Computed values

[r2SCAN meta-GGA] amorphous Si0.9Hf0.1O2 gate dielectric on InGaP2 (remark: a learned potential made the glass; this method failed its lab check): dielectric layer mass density = 2.778 g/cm^3, high-frequency dielectric constant of the insulator = 2.253
[r2SCAN meta-GGA] amorphous HoYO3 gate dielectric on 4H-SiC (remark: a learned potential made the glass): dielectric layer mass density = 6.787 g/cm^3, high-frequency dielectric constant of the insulator = 3.820
[r2SCAN meta-GGA] amorphous Ga0.5Hf0.5O1.5N0.17 gate dielectric on gallium nitride (remark: a learned potential made the glass): dielectric layer mass density = 7.235 g/cm^3, high-frequency dielectric constant of the insulator = 3.989
[r2SCAN meta-GGA] amorphous Mg0.9Ga0.1O1.05 gate dielectric on 4H-SiC (remark: a learned potential made the glass): dielectric layer mass density = 3.166 g/cm^3, high-frequency dielectric constant of the insulator = 2.950